Simulation summary

| Formula | Symmetry | Theory | Result |
|---|---|---|---|
| rhombohedral CaAuSb | R3m | r²SCAN+rVV10 | average Bader volume of Ca 14.3 Å3; average Bader volume of Au 29.3 Å3; average Bader volume of Sb 33.2 Å3 |
| monoclinic RbCrGeS3 | P2_1/m | DFT (r2SCAN) | magnetic moment at the Cr site 2.78 Bohr magnetons |